Computed values

Within HSE06 (relaxed in HSE06), F on O's site in amorphous In-Zn oxide (In:Zn = 1:2) (at an O site originally bonded to Zn at 1.96 Å, Zn at 2.03 Å, In at 2.06 Å, In at 2.46 Å) (remark: a learned potential made the glass; not checked against measurements; one site in one model) is found to have a ΔE for filling V_O with ½F2 (q = 0 → +1, E_F = E_CBM, negative if favorable) of -4.20 eV and a ΔE for filling V_O with ½F2 (q = +2 → +1, E_F = E_CBM, negative if favorable) of -6.14 eV.